surface-fluorinated (1̄11)-oriented monoclinic HfO₂ (fluorine areal density 18.3 nm⁻²), C atom (bonded to 3 H and C; 1.9 Å above the adsorbate-free surface's top heavy atom) of intact adsorbed ZnEt2, surface coverage 0.76 nm⁻² | HSE06 ΔSCF on r²SCAN+rVV10 geometries (remark: its lab check passed, but had no case like this; the surface is metastable, as it has a lower form; a bond of the surface opens) | core-level C 1s binding energy (from the vacuum level of the adsorbate-free surface, calibrated to one measured line) 289.84 eV
isolated slab with 8 metal-atom layers built from bulk ferroelectric Pca21 ZrO₂ in the (101) orientation, P along c, 2 F⁻ adsorbed on the P+ surface and 2 F substituting for O on the P− surface per 37 Å² | PBEsol on r²SCAN+rVV10 geometries (remark: not checked against measurements; includes the effect of the field from its faces' net charge; the bare film is only metastable) | energy change from the bare film (per pair of charges put on the faces, taking up HF and giving off H2O, negative if favorable) -2.829 eV